| Compound | System | Theory | Remark | Result |
|---|---|---|---|---|
| amorphous 5:1:6 indium-gallium-zinc oxide | In atom (bonded to 6 O; 3.24 Å from the defect) at interstitial H (charge -1; as a hydroxyl; nearest metals Zn at 2.3 Å, In at 2.5 Å, Ga at 2.8 Å, In at 3.0 Å and Zn at 3.2 Å) | HSE06 on r²SCAN geometries | such values missed their lab check, which had only other elements; a learned potential made the glass; it may ionize in a larger cell; metals trap two of the electrons, and in HSE06 such forms are almost never as stable as charge +1; includes a lasting rearrangement of the glass; the sign means little, as η is near 1 | ¹¹⁵In quadrupole coupling C_Q (eQV_zz/h) -120 MHz |
| amorphous InZnO_x (In/Zn = 5/1) | In atom (bonded to 5 O; 2.38 Å from the defect) at an O vacancy (charge +2; the missing O was bonded to 4 In; nearest metals In at 2.4 Å, In at 2.4 Å, In at 2.6 Å, In at 2.7 Å and In at 3.6 Å) | HSE06 on r²SCAN geometries | such values missed their lab check, which had only other elements; a learned potential made the glass; the sign means little, as η is near 1 | ¹¹⁵In quadrupole coupling C_Q (eQV_zz/h) -257 MHz |
| amorphous InGaO_x (In/Ga = 3/1) | In atom (with a share of the trapped electrons; neighbours O at 2.07, 2.13, 2.15 and 2.45 Å; nearest metal In at 2.91 Å; 2.76 Å from the defect) at interstitial H (charge -1; as a hydroxyl; nearest metals Ga at 2.7 Å, Ga at 2.7 Å, In at 2.8 Å, In at 2.8 Å and Ga at 3.2 Å) | LAK on r²SCAN geometries | such values missed their lab check, which had only other elements; a learned potential made the glass; metals trap two of the electrons, and in HSE06 such forms are almost never as stable as charge +1; includes a lasting rearrangement of the glass | ¹¹⁵In quadrupole coupling C_Q (eQV_zz/h) 227 MHz; EFG asymmetry parameter η 0.72 |
| amorphous InZnO_x (In/Zn = 2/1) | In atom (bonded to 6 O; 2.49 Å from the defect) at interstitial H (charge -1; as a hydroxyl; nearest metals Zn at 2.5 Å, In at 2.5 Å, Zn at 2.5 Å, In at 2.9 Å and Zn at 3.1 Å) | LAK on r²SCAN geometries | such values missed their lab check, which had only other elements; a learned potential made the glass; it may ionize in a larger cell; metals trap two of the electrons, and in HSE06 such forms are almost never as stable as charge +1 | ¹¹⁵In quadrupole coupling C_Q (eQV_zz/h) -111 MHz |
| amorphous In-Ga-Zn oxide (In:Ga:Zn = 2:1:1) | In atom (bonded to 6 O; 2.50 Å from the defect) at interstitial H (charge +1; as a hydroxyl; nearest metals In at 2.5 Å, In at 2.5 Å, Ga at 2.5 Å, Ga at 2.5 Å and In at 2.9 Å) | r²SCAN | such values missed their lab check, which had only other elements; a learned potential made the glass | ¹¹⁵In quadrupole coupling C_Q (eQV_zz/h) 303 MHz; EFG asymmetry parameter η 0.51 |
| amorphous 4:1:1 indium-gallium-zinc oxide | In atom (bonded to 7 O at 2.10 to 2.62 Å), melt-quench model no. 6, without defects | r²SCAN | such values missed their lab check, which had only other elements; a learned potential made the glass | ¹¹⁵In quadrupole coupling C_Q (eQV_zz/h) 183 MHz; EFG asymmetry parameter η 0.56 |
| amorphous InGaO_x (In/Ga = 2/1) | In atom (bonded to 5 O at 2.05 to 2.23 Å), melt-quench model no. 3, without defects | HSE06 on r²SCAN geometries | such values missed their lab check, which had only other elements; a learned potential made the glass | ¹¹⁵In quadrupole coupling C_Q (eQV_zz/h) 109 MHz |
| amorphous In$_{2}$O$_{3}$ (a-In$_{2}$O$_{3}$) | In atom (bonded to 6 O at 2.12 to 2.26 Å), melt-quench model no. 6, without defects | r²SCAN | such values missed their lab check, which had only other elements; a learned potential made the glass | ¹¹⁵In quadrupole coupling C_Q (eQV_zz/h) 169 MHz; EFG asymmetry parameter η 0.52 |
| amorphous 3:1:1 indium-gallium-zinc oxide | In atom (bonded to 4 O; to 5 O without the defect; 2.37 Å from the defect) at an O vacancy (charge +2; the missing O was bonded to 2 In and 2 Zn; nearest metals Zn at 2.1 Å, In at 2.2 Å, In at 2.4 Å, Zn at 3.1 Å and In at 3.8 Å) | r²SCAN | such values missed their lab check, which had only other elements; a learned potential made the glass | ¹¹⁵In quadrupole coupling C_Q (eQV_zz/h) -314 MHz; EFG asymmetry parameter η 0.55 |
| a-InGaZnO$_{4}$ cooled at a rate of 3 × 10¹² K/s | In atom (bonded to 5 O; 2.60 Å from the defect) at an O vacancy holding one H (charge -1; as H on metal; the missing O was bonded to 1 In, 1 Ga and 1 Zn; nearest metals Ga at 1.6 Å, In at 1.9 Å, Zn at 1.9 Å, Ga at 3.2 Å and In at 3.5 Å) | LAK on r²SCAN geometries | such values missed their lab check, which had only other elements; a learned potential made the glass; metals trap two of the electrons, and in HSE06 such forms are almost never as stable as charge +1; includes a lasting rearrangement of the glass | ¹¹⁵In quadrupole coupling C_Q (eQV_zz/h) 109 MHz |
| amorphous In-Ga-Zn oxide (In:Ga:Zn = 1:3:2) | In atom (bonded to 6 O; 2.78 Å from the defect) at an O vacancy (charge +2; the missing O was bonded to 1 In, 1 Ga and 2 Zn; nearest metals Ga at 1.9 Å, Zn at 2.3 Å, Zn at 2.3 Å, In at 2.8 Å and Zn at 3.4 Å) | r²SCAN | such values missed their lab check, which had only other elements; a learned potential made the glass | ¹¹⁵In quadrupole coupling C_Q (eQV_zz/h) 270 MHz; EFG asymmetry parameter η 0.47 |
| amorphous 2:1:3 indium-gallium-zinc oxide | In atom (bonded to 5 O at 2.10 to 2.28 Å), melt-quench model no. 7, without defects | HSE06 on r²SCAN geometries | such values missed their lab check, which had only other elements; a learned potential made the glass | ¹¹⁵In quadrupole coupling C_Q (eQV_zz/h) 185 MHz |
| amorphous InZnO_x (In/Zn = 1/5) | In atom (bonded to 5 O and 1 H; to 6 O without the defect; 2.04 Å from the defect) at an O vacancy holding one H (charge +1; as H on metal; the missing O was bonded to 2 In and 2 Zn; nearest metals Zn at 2.0 Å, In at 2.2 Å, Zn at 2.3 Å, In at 2.4 Å and In at 2.8 Å) | HSE06 on r²SCAN geometries | such values missed their lab check, which had only other elements; a learned potential made the glass | ¹¹⁵In quadrupole coupling C_Q (eQV_zz/h) -135 MHz |
| amorphous 2:1:2 indium-gallium-zinc oxide | In atom (bonded to 6 O; to 5 O without the defect; 3.57 Å from the defect) at an O vacancy holding two H (charge 0; as two H on metals; the missing O was bonded to 1 In, 1 Ga and 1 Zn; nearest metals Ga at 1.7 Å, Zn at 2.1 Å, In at 2.2 Å, Zn at 3.4 Å and Ga at 3.5 Å) | LAK on r²SCAN geometries | such values missed their lab check, which had only other elements; a learned potential made the glass | ¹¹⁵In quadrupole coupling C_Q (eQV_zz/h) 195 MHz |
| amorphous InGaO_x (In/Ga = 1/1) | In atom (bonded to 5 O; 3.43 Å from the defect) at an O vacancy (charge 0; the missing O was bonded to 1 In and 2 Ga; nearest metals Ga at 1.5 Å, In at 1.6 Å, Ga at 2.6 Å, Ga at 3.3 Å and In at 3.4 Å) | LAK on r²SCAN geometries | such values missed their lab check, which had only other elements; a learned potential made the glass; the sign means little, as η is near 1 | ¹¹⁵In quadrupole coupling C_Q (eQV_zz/h) -231 MHz |
| amorphous In-Ga-Zn oxide (In:Ga:Zn = 10:1:1) | In atom (bonded to 5 O at 2.03 to 2.31 Å), defect-free, quenched sample 6 | HSE06 on r²SCAN geometries | such values missed their lab check, which had only other elements; a learned potential made the glass | ¹¹⁵In quadrupole coupling C_Q (eQV_zz/h) -171 MHz |
| amorphous 1:4:1 indium-gallium-zinc oxide | In atom (bonded to 6 O at 2.14 to 2.44 Å), melt-quench model no. 3, without defects | r²SCAN | such values missed their lab check, which had only other elements; a learned potential made the glass | ¹¹⁵In quadrupole coupling C_Q (eQV_zz/h) 158 MHz; EFG asymmetry parameter η 0.52 |
| amorphous 5:1:3 indium-gallium-zinc oxide | In atom (bonded to 5 O; 3.43 Å from the defect) at an O vacancy holding two H (charge 0; as two H on metals; the missing O was bonded to 2 In and 2 Zn; nearest metals In at 2.1 Å, Zn at 2.3 Å, In at 2.4 Å, Zn at 2.6 Å and Zn at 3.7 Å) | r²SCAN | such values missed their lab check, which had only other elements; a learned potential made the glass; the sign means little, as η is near 1 | ¹¹⁵In quadrupole coupling C_Q (eQV_zz/h) -180 MHz; EFG asymmetry parameter η 0.99 |
| amorphous 3:2:1 indium-gallium-zinc oxide | In atom (bonded to 6 O at 2.12 to 2.22 Å), melt-quench model no. 6, without defects | r²SCAN | such values missed their lab check, which had only other elements; a learned potential made the glass | ¹¹⁵In quadrupole coupling C_Q (eQV_zz/h) -82 MHz; EFG asymmetry parameter η 0.84 |
| amorphous 1:1:2 indium-gallium-zinc oxide | In atom (bonded to 5 O and 1 H; to 5 O without the defect; 1.95 Å from the defect) at an O vacancy holding one H (charge -1; as H on metal; the missing O was bonded to 2 In and 2 Zn; nearest metals Zn at 1.7 Å, Zn at 2.0 Å, In at 2.1 Å, In at 2.1 Å and In at 3.1 Å) | r²SCAN | such values missed their lab check, which had only other elements; a learned potential made the glass; it may ionize in a larger cell; metals trap two of the electrons, and in HSE06 such forms are almost never as stable as charge +1; the sign means little, as η is near 1 | ¹¹⁵In quadrupole coupling C_Q (eQV_zz/h) -154 MHz; EFG asymmetry parameter η 0.90 |
| amorphous InZnO_x (In/Zn = 1/2) | In atom (bonded to 6 O; 3.84 Å from the defect) at an O vacancy (charge 0; the missing O was bonded to 2 In and 2 Zn; nearest metals Zn at 2.1 Å, Zn at 2.2 Å, In at 2.3 Å, In at 2.6 Å and Zn at 3.3 Å) | LAK on r²SCAN geometries | such values missed their lab check, which had only other elements; a learned potential made the glass | ¹¹⁵In quadrupole coupling C_Q (eQV_zz/h) 133 MHz |
| amorphous 2:3:1 indium-gallium-zinc oxide | In atom (bonded to 5 O; 3.14 Å from the defect) at interstitial H (charge -1; as a hydroxyl; nearest metals Ga at 2.4 Å, Ga at 2.8 Å, Zn at 2.8 Å, In at 2.9 Å and In at 3.1 Å) | LAK on r²SCAN geometries | such values missed their lab check, which had only other elements; a learned potential made the glass; it may ionize in a larger cell; metals trap two of the electrons, and in HSE06 such forms are almost never as stable as charge +1; includes a lasting rearrangement of the glass | ¹¹⁵In quadrupole coupling C_Q (eQV_zz/h) 127 MHz |